At the rev-vdW-DF2 level, HF(ads) on Si-terminated t-MoSi$_2$(112) (F precoverage = 9.7 nm⁻²) (1.24 nm² cell) (remark: the surface itself rearranges; may include a further rebuilding of the surface) shows a total net Bader charge summed over the adsorbate atoms of -0.01 e, a ΔΦ (after minus before adsorption) of -0.10 eV and a highest-frequency harmonic mode of the adsorbate of 3686 1/cm.
At the rev-vdW-DF2 level, OH adsorbed on Mo(110) precovered with 2.7 N(CH3)2 per nm² (1.12 nm² cell) shows a total net Bader charge summed over the adsorbate atoms of -0.66 e, a ΔΦ (after minus before adsorption) of -0.24 eV and a highest-frequency harmonic mode of the adsorbate of 3617 1/cm.